Simulation summary

| Formula | Space group | Case | Method | Density of states within about 0.2 eV of the Fermi level [states/eV per atom] | Energy relative to the unstrained cell [meV/atom] | Uniaxial stress, positive in tension [GPa] |
|---|---|---|---|---|---|---|
| La₄As₂SbBi | P2/m, no. 10 | +2.4% uniaxial strain along [100] | r²SCAN | 0.071 | 4.406 | 1.837 |